Calculated properties

r2SCAN run on TiMo2AlC2 [P63/mmc] finished: ρ_ab (phonon-limited, 300 K) = 44.45 uOhm cm, c-axis ρ_e-ph at 300 K = 101.5 uOhm cm, electron-phonon coupling parameter = 0.581, conduction-electron mean free path at 300 K = 3.172 nm
PBEsol run on triclinic LiMgBO₃ [#2], on the lattice of LiCdBO3 (remark: without LO-TO splitting) finished: highest optical phonon frequency at Γ = 1215 cm⁻¹
r2SCAN run on L12 Mn3Ge [Pm-3m], -2.4% uniaxial strain along [001] finished: atomic volume = 13.4 Å^3/atom
LDA+SOC run on orthorhombic Co₄Ni [#71], +2.4% biaxial strain in the (100) plane finished: DOS near E_F (about ±0.2 eV) = 1.230 states/eV per atom, largest on-site spin moment = 1.630 Bohr magnetons, largest magnitude of the atomic orbital moment μ_L = 0.076 Bohr magnetons